Simulation summary

titanium triselenide (TiSe3) (P21/m, #11), element: Mg | the filling of voids (a learned potential's choice of filling) | Mg atoms taken up per formula unit 1